Sr3Er2O5Br2 (I4/mmm, #139)
functional: DFT-HSE06
remark: 4f levels left out
calculated band gap: 4.83 eV

Ba3Ga4O9 (R-3m, #166)
functional: DFT-HSE06
calculated band gap: 3.81 eV